First-principles data

the aqueous-phase reaction of HF with Si(SiH3)(OH)F-SiH3 (Si cluster model) that breaks the Si-Si bond (3 added explicit waters, c(etchant) = 1 mol/L, associative path instead of the lowest path located) was studied in PBE0-D3(BJ)/SMD//B3LYP-D4 (remark: this method missed its lab check), where its ΔG‡ at 25 °C (maximum rise in G from the reactants or any prior minimum) equals 79.4 kJ/mol.
Within PBE0-D3(BJ)/SMD//B3LYP-D4, the aqueous cleavage of the Si-Sn bond of SiH3-SnH3 (a cluster model of SiGeSn) by HF (3 further explicit waters, etchant at 1 mol/L, associative path) (remark: this method missed its lab check; rough, as its top isn't a saddle) is found to have a ΔG‡ at 25 °C (maximum rise in G from the reactants or any prior minimum) of 87.4 kJ/mol and a decadic logarithm of the Eyring–Polanyi rate per bond in s⁻¹ at 25 °C with etchant at 1 mol dm⁻³ of -2.5.
the aqueous cleavage of the B-O bond of B(OH)2-OSi(OH)3 (a cluster model of borosilicate glass) by H2PO4⁻ (3 further explicit waters, etchant at 1 mol/L, associative path) was studied in ωB97M-V/C-PCM//B3LYP-D4 (remark: this method missed its lab check), where its ΔG‡ at 25 °C (maximum rise in G from the reactants or any prior minimum) equals 43.5 kJ/mol and its decadic logarithm of the Eyring–Polanyi rate per bond in s⁻¹ at 25 °C with etchant at 1 mol dm⁻³ equals 5.2.
Within LC-ωPBE-D3(BJ)/SMD//B3LYP-D4, Si-H bond oxidation by H2O2 in water (SiGe cluster model Si(GeH3)2(SiH3)-H) (3 additional explicit water molecules, 1 M etchant, stepwise oxidation) (remark: this method missed its lab check) is found to have a ΔG‡ at 25 °C (maximum rise in G from the reactants or any prior minimum) of 165.0 kJ/mol and a decadic logarithm of the Eyring–Polanyi rate per bond in s⁻¹ at 25 °C with etchant at 1 mol dm⁻³ of -16.1.
Si-O bond breaking by HF2⁻ (aqueous, SiO_xN_y cluster model Si(NH2)(OH)2-OSiH3) (microsolvated by 3 additional waters, etchant at 1 mol L⁻¹, second alternative to the lowest-energy path found, associative mechanism) was studied in ωB97M-V/SMD//B3LYP-D4 (remark: this method missed its lab check), where its ΔG‡ at 25 °C (maximum rise in G from the reactants or any prior minimum) equals 72.8 kJ/mol.
the aqueous oxidation of the Si-Si bond of SiH2(OH)-SiH2PH2 (a cluster model of phosphorus-doped silicon) by H2O2 (3 additional explicit water molecules, 1 M etchant, stepwise oxidation) was studied in r2SCAN-D4/SMD//B3LYP-D4 (remark: this method missed its lab check), where its ΔG‡ at 25 °C (maximum rise in G from the reactants or any prior minimum) equals 67.8 kJ/mol and its decadic logarithm of the Eyring–Polanyi rate per bond in s⁻¹ at 25 °C with etchant at 1 mol dm⁻³ equals 0.9.
the wet-etch step in which F⁻(aq) cleaves the B-O bond of BF2-OSi(OH)3 (model cluster for borosilicate glass) (associative attack at 1 molar etchant, with 3 more water molecules included explicitly) was studied in r2SCAN-D4/SMD//B3LYP-D4 (remark: this method missed its lab check; a lower path may exist), where its effective activation Gibbs energy at 25 °C (maximum rise above the lowest preceding minimum, reactants and off-path minima included) equals 132.5 kJ/mol and its decadic logarithm of the Eyring–Polanyi rate per bond in s⁻¹ at 25 °C with etchant at 1 mol dm⁻³ equals -10.4.
the aqueous cleavage of the Si-F bond of Si(OSiH3)2(OH)-F (a cluster model of fluorinated SiO2) by OH⁻ (3 further explicit waters, etchant at 1 mol/L, associative path) was studied in ωB97M-V/C-PCM//B3LYP-D4 (remark: this method missed its lab check), where its ΔG‡ at 25 °C (maximum rise in G from the reactants or any prior minimum) equals 51.8 kJ/mol and its decadic logarithm of the Eyring–Polanyi rate per bond in s⁻¹ at 25 °C with etchant at 1 mol dm⁻³ equals 3.7.